Simulation summary

| Crystal | Symmetry | Case | Functional | Remark | Result |
|---|---|---|---|---|---|
| Ru7Ga3 | C2/m | - | PBEsol | - | volume per atom 13.6 Å^3/atom |
| trigonal BaSe<sub>3</sub>Y<sub>2</sub> | P-3m1, no. 164 | ordered P3m1 structure with 17% unlike-atom pairs | PBEsol | - | near-Fermi-level density of states (DOS, window half-width ≈ 0.4 eV) 0.387 states/eV per atom |
| tetragonal Bi<sub>2</sub>CuNaO<sub>2</sub>Se<sub>2</sub> | P-4m2, no. 115 | - | LAK | - | volume per atom 19.4 Å^3/atom |
| hexagonal CoLa | P6<sub>3</sub>/mmc, no. 194 | (0001)-plane biaxial strain: -1% | HLE17 | doubtful | net magnetic moment μ 0.11 μ_B/atom |